Within OFR2, Al_Ge in Zr5SnGe2 in Fmmm, orthorhombic (1 out of 8) is found to have a density of electronic states g(E) within roughly 0.4 eV on either side of the Fermi level of 0.975 states/eV per atom.

Within TASK, MgLi2SiSe2S2 in C2 (remark: doubtful) is found to have an average electron effective mass of 0.70 m₀.

Within optB88-vdW, Ga_Sc⁰ (next to 3 C) in Sc4Ga2CN in P-3m1, trigonal (32-atom cell, μ_i = μ_i(pure element)) (remark: doubtful: it includes the strain energy of another functional's geometry) is found to have a formation enthalpy of 2.03 eV.

Within hybrid DFT (HSE06), Ta3Nb3Co4Cu2 in I4/mmm, tetragonal is found to have a formation energy from the elements of 0.22 eV atom⁻¹.

Within DFT (r2SCAN), the (100) surface of BeCdSn2As4 in I-4 (5.8 Å film) is found to have a computed band gap of 0.67 eV.

Within PET-OMat-S (machine-learned potential), a (110)-oriented surface of MnAlSi in I4mm, tetragonal (film thickness 10.6 Å) is found to have a surface energy γ of 1.71 J/m^2.

Ge_Sn⁰ (site 1 of 2) in SnGe3 in R3m, rhombohedral (32-site supercell, μ_Ge at the Ge-rich limit) was studied in DFT-PBEsol, where its formation enthalpy equals 0.11 eV.

A (110)-oriented surface of MgFeRhPt in F-43m, cubic (film thickness 4.3 Å) was studied in hybrid DFT (HSE06) (remark: doubtful: it includes the strain energy of another functional's geometry), where its surface energy γ equals 1.64 J/m^2.

Within SOGGA11, Mg4Pd5Sn6 in Cm, monoclinic is found to have a density of electronic states g(E) within roughly 0.4 eV on either side of the Fermi level of 0.394 states/eV per atom.

Within SG4, Se_Te (site 2 of 3) in Zn2STe in Cm, monoclinic (1 out of 9) (remark: doubtful: it includes the strain energy of another functional's geometry) is found to have a substitution energy of -0.77 eV.

Within hybrid DFT (HSE06), a (110)-oriented slab of TiMnRhGe (~13 Å thick, outermost Ge replaced by Pb) is found to have a magnetic moment per atom of 0.33 Bohr magnetons per atom.

Within DFT-PBEsol, a (0001)-oriented surface of Co3PtNi3 in P63/m, hexagonal (film thickness 10.2 Å) is found to have a surface energy γ of 2.26 J/m^2.

Within hybrid DFT (HSE06), a (010)-oriented slab of TiIr (film thickness ca. 8 Å, Miller indices {110} in the underlying tetragonal lattice, Pt substitution at the outermost Ir positions) is found to have a work function Φ of 4.44 eV.

V_Ti⁰ (site 1 of 2) in HfTi4Te10 in P-3m1, trigonal (45-atom cell, μ_i = μ_i(pure element)) was studied in HSE06+D3(BJ) (remark: doubtful: it includes the strain energy of another functional's geometry), where its formation enthalpy equals 4.77 eV.

Within DFT-PBEsol, Cs2BaCd2O4 in C2/m is found to have a bulk elastic modulus of 43 GPa.

Within rev-vdW-DF2, Bi3SbS8 in Cm, monoclinic is found to have a computed band gap of 1.00 eV.

A (110)-oriented surface of V3SiC in Cmcm, orthorhombic (film thickness 11.5 Å) was studied in DFT (LDA), where its density of electronic states g(E) within roughly 0.2 eV on either side of the Fermi level equals 0.735 states/eV per atom.

A (100)-oriented surface of Ca4Sb2N in I4/mmm, tetragonal (film thickness 11.8 Å) was studied in hybrid DFT (HSE06) (remark: doubtful: it includes the strain energy of another functional's geometry), where its surface energy γ equals 0.73 J/m^2.

V_Rh⁰ in Ca2Rh3Zn in R-3m, rhombohedral (24 atoms/cell) was studied in HSE12s, where its density of electronic states g(E) within roughly 0.4 eV on either side of the Fermi level equals 0.385 states/eV per atom.

A (11-20)-oriented surface of barium metatantalate (BaTa2O6) in P-31m, trigonal (film thickness 10.7 Å) was studied in PET-MAD-S 1.6+D3(BJ) (machine-learned potential), where its surface energy γ equals 1.09 J/m^2.

A neutral Pt-on-Nb antisite in Nb2Mn3Pt in R-3m (24-atom cell) was studied in DFT-PBEsol, where its density of electronic states g(E) within roughly 0.4 eV on either side of the Fermi level equals 1.138 states/eV per atom.

bromine(I) chloride (BrCl) in Cmcm, orthorhombic was studied in PBEsol+D3(BJ), where its directional harmonic mean hole mass ⟨1/m_h*⟩⁻¹ equals 1.584 m₀.

VPt5Ni6 in Immm, orthorhombic was studied in DFT-PBEsol, where its formation energy from the elements equals -0.18 eV atom⁻¹.

Within hybrid DFT (HSE06), LaScTiIr2 in I-4m2 is found to have a computed band gap of 0.00 eV.